| Compound | Symmetry | Functional | Result |
|---|---|---|---|
| Ba(O2)3 | C2/c | GW (G₀W₀@r2SCAN) | calculated smallest direct band-gap energy E_g,dir 1.61 eV; calculated E_g (with SOC) 1.57 eV; magnitude of the valence-band-edge exchange splitting 0.88 eV; energy separation between the spin-up and spin-down conduction band minima 4.24 eV; Z_VBM 0.53; Z_CBM 0.48 |
| Ag2 F6 H1 Hg1 | Pc | r²SCAN | calculated smallest direct band-gap energy E_g,dir 0.24 eV; calculated E_g (with SOC) 0.21 eV |